a learned potential (on structures that it relaxed and DFT didn't) gives Fe6O32Sn6Zn11 (R32) (ion: Li, by: interstitial, directions: 1) a lowest barrier to long-range interstitial Li migration from a machine-learned interatomic potential of 2.38 eV. a learned potential (on structures that it relaxed and DFT didn't) predicts that Sc2O3 (R-3c) (ion: Li, by: interstitial, directions: 1) has a lowest barrier to long-range interstitial Li migration from a machine-learned interatomic potential of 1.40 eV. a learned potential (on structures that it relaxed and DFT didn't) predicts that Ca3In2Si3O12 (Ia-3d) (ion: Li, by: interstitial, directions: 1) has a lowest barrier to long-range interstitial Li migration from a machine-learned interatomic potential of 0.40 eV.